Formula  Symmetry  Case  Method  Near-Fermi-level density of states (DOS, window half-width ≈ 0.4 eV) [states/eV per atom]
Pt3B  P6322  Se substituting for B, 1 in 6  DFT (r2SCAN)  0.483